Calculated properties

trigonal Mg₂CdO₃ (P3̄m1, #164), +1.6% biaxial strain parallel to (101̄0) by HSE06 -> calculated E_gap 3.26 eV
MnPSe (Pmn21) by HSE06 -> average electron effective mass 0.38 m₀
monoclinic Rb₂BaThSe₄ (P2/m, #10) by HSE06 -> calculated E_gap 2.76 eV
TeSO6 (R-3) by r²SCAN -> static relative permittivity 19.4
orthorhombic CdGePSb (I2₁2₁2₁, #24) by GGA-PBEsol -> calculated E_gap 0.00 eV
tetragonal WCo₃Al₂ (P4/mmm, #123), +1.5% biaxial strain parallel to (001) by HSE06 -> frequency of the lowest Γ-point optical mode (negative values denote imaginary frequencies) 119.1 cm⁻¹
Ba2AgSbO6 (I4/m) by HSE06 -> formation energy per atom -1.67 eV atom⁻¹
rhombohedral KY₂NbO₆ (R3, #146) by r²SCAN -> frequency of the lowest Γ-point optical mode (negative values denote imaginary frequencies) 98.14 cm⁻¹, mean high-frequency relative permittivity 3.824, directionally averaged long-wavelength refractive index 1.956, ne − no -0.053